Computed values

NbCuZnIn [Pmmm]
functional: r²SCAN
EFG Vzz (In): 16.2 ×10²¹ V/m²
ηQ(In): 0.16
absolute value of the nuclear quadrupole coupling constant of indium: 301 MHz
highest ν_NQR(In): 50.1 MHz

LiBaNpSe₃ [Cmcm]
functional: r2SCAN+rVV10
opposite-spin valence band edge below the VBM: 1.54 eV
opposite-spin CBM relative to the overall CBM: 0.35 eV

Pb(OH)I [Pnma]
functional: r²SCAN
hole effective mass along the b axis: 0.60 mₑ
m*h,a: 2.5 mₑ
effective mass of holes in the c direction: 5.5 mₑ

Np2Zr2O5Se2 [I4/mmm]
functional: r²SCAN
magnetic moment per atom: 0.7 μ_B/atom

Nd(HSeO₃)(SeO₃)·2H₂O [P2₁2₁2₁]
functional: r2SCAN+rVV10
E_form: -1.5 eV per atom

C₈H₆AgN₃O₂ [P2₁/c]
functional: r2SCAN+rVV10
number of electrons in occupied 4d states per Ag atom: 9.8
occupied Ag 4d band center relative to the valence band maximum: -1.91 eV
number of electrons in occupied 2p states per C atom: 2.7
occupied C 2p band center relative to the valence band maximum: -5.55 eV
number of electrons in occupied 2p states per O atom: 4.7
occupied O 2p band center relative to the valence band maximum: -3.61 eV

YNiGe₂ [Immm]
functional: r²SCAN
interband contribution to ε2 at 0.5 eV: 44
interband contribution to ε2 at 0.75 eV: 22
interband contribution to ε2 at 1 eV: 22
interband contribution to ε2 at 1.25 eV: 24
interband contribution to ε2 at 1.5 eV: 23
interband contribution to ε2 at 2 eV: 19

Ag₂BeSnSe₄ [I-4]
functional: r2SCAN+rVV10
elastic constant C16: -0.4 GPa